Formula	System	Functional	Remark	E<sub>seg</sub> at the most favorable segregation site, relative to a substitutional site in bulk Rh (negative if bound) [eV]
chlorine at the [1-10] tilt Σ11 (113) symmetric coincidence-site-lattice grain boundary in FCC Rh	areal solute density 1/0.84 nm⁻²	DFT-r2SCAN	this method missed its lab check	-0.82